Relaxed structures from a DFT study of the reaction SiH3CH3* → CH3* + SiH3* on Ru/Si-terminated CsCl-type RuSi(110) precovered with 3.1 PF3 per nm²

They can include metastable forms and reference structures, such as a clean host or a free molecule. Learned potentials proposed many of the starting structures, and made any amorphous part.

A slab (F9P3Ru32Si32), relaxed in rev-vdW-DF2 with the first 32 atoms held:
76
Lattice="10.1525 0 0 -3.3842 9.5719 0 0 0 22.5" pbc="T T F"
Ru 0.846 1.196 6
Si 3.384 1.196 6
Ru 5.922 1.196 6
Si 8.46 1.196 6
Si 0 3.59 6
Ru 2.538 3.59 6
Si 5.076 3.59 6
Ru 7.614 3.59 6
Ru -0.846 5.982 6
Si 1.692 5.982 6
Ru 4.23 5.982 6
Si 6.768 5.982 6
Si -1.692 8.375 6
Ru 0.846 8.375 6
Si 3.384 8.375 6
Ru 5.922 8.375 6
Si 0 0 8.072
Ru 2.538 0 8.072
Si 5.076 0 8.072
Ru 7.614 0 8.072
Ru -0.846 2.393 8.072
Si 1.692 2.393 8.072
Ru 4.23 2.393 8.072
Si 6.768 2.393 8.072
Si -1.692 4.786 8.072
Ru 0.846 4.786 8.072
Si 3.384 4.786 8.072
Ru 5.922 4.786 8.072
Ru -2.538 7.179 8.072
Si 0 7.179 8.072
Ru 2.538 7.179 8.072
Si 5.076 7.179 8.072
Ru 0.911 1.145 10.132
Ru 5.973 1.156 10.15
Si -0.005 3.595 10.147
Ru 2.539 3.585 10.083
Ru 7.606 3.59 10.068
Ru -0.842 5.992 10.076
Ru 4.172 6.03 10.143
Ru 5.871 8.412 10.149
Si 3.404 1.218 10.177
Si 8.478 1.223 10.166
Si 5.078 3.595 10.163
Si 1.673 5.959 10.17
Si 6.769 5.977 10.168
Si -1.709 8.345 10.179
Ru 0.846 8.384 10.183
Si 3.384 8.378 10.201
Ru -0.823 2.429 12.076
Ru 4.243 2.406 12.109
Ru 0.826 4.761 12.097
Ru 5.917 4.79 12.103
Ru 7.609 7.138 12.115
Si 5.077 0.008 12.23
Si 6.776 2.457 12.23
Si 3.394 4.752 12.227
Si -0.037 7.149 12.193
Si -3.378 9.561 12.189
Ru 2.528 0.004 12.35
Si 1.704 2.417 12.264
Ru 2.501 7.151 12.346
Si 5.083 7.161 12.28
Ru 7.65 0.045 12.361
Si 8.435 4.763 12.356
P 7.778 0.445 14.549
P 2.399 6.775 14.533
P 2.481 0.017 14.559
F 8.748 1.585 15.053
F 1.336 5.743 15.086
F 1.208 0.57 15.313
F 3.651 6.196 15.301
F 3.561 0.839 15.359
F 6.51 0.915 15.358
F -0.789 8.228 15.353
F 2.076 7.951 15.535
F 4.88 8.882 15.533
